Simulation summary

We ran harmonic transition-state theory on r2SCAN+rVV10//rev-vdW-DF2 on the reaction SiH3CH3* → CH3* + SiH3* on Co/Si-terminated CoSi(100) precovered with 8.5 Cl per nm² (1.17 nm² cell) (remark: the same calculation in rev-vdW-DF2 missed its lab check on clean surfaces' barriers; the saddle has no imaginary mode on a rigid slab; the layer rearranges into a higher form than its reference, and a lower one may exist; the slab's lower magnetic state isn't used) and found that its log10(reaction probability per collision from the gas) at 300 °C, site blocking by the layer ignored is -26.4.
We ran (RPA+rSE)@PBEsol//r2SCAN+rVV10 on the reaction H(surface) + HI(g) → I(surface) + H2(g) on 4H-SiC(0001) (top Si atoms each bonded to one H) after replacing 1.0 H/nm² with I (cell area 0.98 nm²) (remark: r2SCAN+rVV10 missed its lab check on metals; on the hexagonally stacked one of this polytype's two terraces) and found that its mean ΔE$_{rxn}$ from zero up to this coverage is -0.88 eV.
When the reaction Hf(HCl)(NH2)Cl* → Hf(NH2)Cl* + HCl* on Hf/N-terminated HfN(100) is calculated with r2SCAN+rVV10//rev-vdW-DF2 (remark: the same calculation in rev-vdW-DF2 missed its lab check; freeing the products takes more than this barrier; a reactant or product has no intact minimum; further bonds break past the saddle), the E$_{TS}$ − E$_{IS}$, with the adsorbed reactant as initial state is 0.21 eV.
When a surface Hf atom (bonded to 6 O, and to O of the adsorbate; 1.6 Å below the adsorbate-free surface's top heavy atom) beside reacted W(CO)6 (turned into C6H2NO6W (with NH2 from the slab, on Hf)) on aminated monoclinic HfO2(001), with 3.8 bridging NH2 and 3.8 bridging OH per nm² (coverage 0.95 per nm²) is calculated with HSE06 ΔSCF on r2SCAN+rVV10 geometries (remark: its lab check passed, but had no case like this; the surface is metastable, as it has a lower form; other products may be lower; less sure for a transition metal in a compound), the Hf 4f7/2 BE shift from the substrate signal is 0.04 eV.
When a Ga atom (bonded to 4 O; 2.84 Å from the defect) at interstitial H (charge +1; as a hydroxyl; nearest metals Ga at 2.4 Å, In at 2.8 Å, Ga at 2.8 Å, In at 3.0 Å and Ga at 3.1 Å) in amorphous In-Ga mixed oxide with a molar In-to-Ga ratio of 1:2 is calculated with HSE06 on r2SCAN geometries (remark: such values missed their lab check; a learned potential made the glass), the nuclear quadrupole coupling constant C_Q of ⁷¹Ga is 19.7 MHz.
We ran rev-vdW-DF2 on the reaction Al(dmap)* → Al* + dmap* on Al-terminated Ni2Al3(10-11) (dmap: 1-dimethylamino-2-propoxide) (remark: this method missed its lab check; DFT didn't follow the whole path) and found that its E$_{TS}$ − E$_{IS}$, with the adsorbed reactant as initial state is 0.73 eV.
When an ordered monolayer of the phosphonic acid C6H6F9O3P (R-PO(OH)2 → RPO3H* + H*, R = 1H,1H,2H,2H-perfluorohexyl, H* on a surface anion) on clean (-111) surface of monoclinic ZrO$_2$ (molecules packed at 3.38 per nm², 3 to a cell) is calculated with rev-vdW-DF2, the gauche defect count of the molecular tails is 0 per cell, the average number of molecule–surface bonds is 2 per molecule and the average O–Zr bond length (molecule–surface) is 2.23 Å.
When one Kr atom in glassy Al$_3$O$_3$N (most stable site in a single supercell, center 1.05 Å from the nearest unperturbed host atom, shortest guest–host distance d(Kr–Al) = 2.58 Å) is calculated with PBE0-D3(BJ) on r2SCAN+rVV10 geometries (remark: not checked against measurements; a learned potential made the glass; bonds of the glass change), the gas insertion energy E$_{ins}$ (w.r.t. the free gas, negative for binding) is 1.90 eV.
We ran transition-state theory on r2SCAN+rVV10 on the reaction Si-O + HCl → Si-Cl + H-O of one molecule with one Si-O bond in amorphous SiO2 of ordinary density, built by bond switching (at one 1.62 Å bond picked as typical, with the attacked Si bonded to 4 O, and the leaving O to 2 Si at an angle of 127° to the bond) (remark: not checked against measurements; the glass is a bond-switching model; the highest of 2 saddles; rough, as the saddle's unstable mode wasn't resolved; no tunnelling or back reaction) and found that its log10 of the pre-exponential factor in s⁻¹ at 25 °C, including the zero-point contribution is 10.6, its log10 of the rate constant in s⁻¹ from the pre-reaction complex at 400 °C is -5.6, its log₁₀ of the pseudo-first-order rate constant per bond in s⁻¹, in equilibrium with gas at 1 bar and 400 °C is -10.2, its log10 of the pre-exponential factor in s⁻¹ at 400 °C, including the zero-point contribution is 11.2, its log10 of the rate constant in s⁻¹ from the pre-reaction complex at 900 °C is 1.8 and its log₁₀ of the pseudo-first-order rate constant per bond in s⁻¹, in equilibrium with gas at 1 bar and 900 °C is -3.6.
When an N atom (in a molecule with no bond to the surface; bonded to 2 C and Ta; N-C 1.45 Å, N-Ta 1.98 Å) of intact adsorbed Ta(NMe2)5 on Si(100)-(2×1), with one H on each dimer atom (coverage 0.85 per nm²) is calculated with PBEsol ΔSCF on r2SCAN+rVV10 geometries (remark: its lab check passed, but had no case like this), the N 1s core ionization energy (relative to the vacuum level of the surface with no adsorbate, calibrated using one experimental peak) is 402.78 eV.
We ran r2SCAN on r2SCAN+rVV10 geometries on a C atom (in a molecule with no bond to the surface; bonded to 3 H and C; one of 3 alike) of intact adsorbed AlEt3 on Ru(0001) with 1 ML of H in fcc sites (adsorbed at an areal density of 0.99/nm²) and found that its ground-state Bader charge of C is -0.01 e, its C Bader charge (core-hole state, incl. hole charge) is -1.08 e and its Bader electrons gained by the adsorbate upon core-hole creation (overestimates the charge transfer) is 0.22.
We ran rev-vdW-DF2 on cyclo[CCHCHCHCHCH] adsorbed on Ru/Si-terminated CsCl-type RuSi(110) precovered with 12.3 Si per nm² (0.97 nm² cell) (remark: the surface itself rearranges) and found that its closest C(ads)–Si(surf) contact is 1.89 Å and its longest C-C bond length in the adsorbate is 1.41 Å.